Simulation summary

1. reactant complex of the gas-phase abstraction Ru(chd)(CO)3 + O → Ru(cyclo[CH2CHCHCHCHCH])(CO)3 + OH, triplet; chd: 1,3-cyclohexadiene: ωB97M-V//ωB97X-D3(BJ) (remark: not checked against measurements) H − H(separated reactants) at 298 K -108.5 kJ mol⁻¹
2. precursor complex of the gas-phase O-atom transfer RhCl(PF3)2 + N2O → RhOCl(PF3)2 + N2, in the singlet electronic state: r2SCAN-D4//ωB97X-D3(BJ) (remark: not checked against measurements) H − H(separated reactants) at 298 K -48.9 kJ mol⁻¹